{"formula": "Fm-3m Al(110) on Pna21 MgSiN2(010), fit 4", "xc": "r2SCAN+rVV10 with HSE06 band edges", "remark": "this method failed a lab check: a barrier's change between two metals on one substrate", "electron barrier [eV]": 2.58, "hole barrier [eV]": 3.01}
{"formula": "Nb (111) [Im-3m]/La2O2Se (0001) [P-3m1] interface", "xc": "r2SCAN+rVV10 with HSE06 band edges", "remark": "this method failed a lab check: a barrier's change between two metals on one substrate", "electron barrier [eV]": 0.854, "hole barrier [eV]": 2.41}
{"formula": "FeNi3 (110) [Pm-3m]/Lu2O3 (110) [Ia-3] interface", "xc": "r2SCAN+rVV10 with HSE06 band edges", "remark": "this method failed a lab check: a barrier's change between two metals on one substrate", "electron barrier [eV]": 1.77, "hole barrier [eV]": 3.95}
{"formula": "AuZn (110) [Pm-3m]/YF3 (010) [Pnma] interface", "xc": "r2SCAN+rVV10 with HSE06 band edges", "remark": "this method failed a lab check: a barrier's change between two metals on one substrate", "electron barrier [eV]": 3.58, "hole barrier [eV]": 6.74}
{"formula": "Fm-3m CoSi2(111) on P-3m1 Li2CeN2(0001)", "xc": "r2SCAN+rVV10 with HSE06 band edges", "remark": "this method failed a lab check: a barrier's change between two metals on one substrate", "electron barrier [eV]": 0.687, "hole barrier [eV]": 1.99}
{"formula": "ZrTe2 (0001) [P-3m1]/InGaP2 (001) [P-4m2] [zincblende (100)] interface, fit 2", "xc": "r2SCAN+rVV10 with HSE06 band edges", "remark": "this method failed a lab check: a barrier's change between two metals on one substrate", "electron barrier [eV]": 1.63, "hole barrier [eV]": 0.151}
{"formula": "YSb (100) [Fm-3m]/GeSe (100) [Pnma] interface", "xc": "r2SCAN+rVV10 with HSE06 band edges", "remark": "this method failed a lab check: a barrier's change between two metals on one substrate", "electron barrier [eV]": 0.816, "hole barrier [eV]": 0.516}
{"formula": "ZrC (100) [Fm-3m]/BaGeO3 (001) [P212121] interface", "xc": "r2SCAN+rVV10 with HSE06 band edges", "remark": "this method failed a lab check: a barrier's change between two metals on one substrate", "electron barrier [eV]": 0.653, "hole barrier [eV]": 4.85}